Simulation summary

Hf2NbIrO8 (No. 35)
functional: PBEsol
lowest optical phonon at the zone centre (negative if imaginary): 60.00 cm⁻¹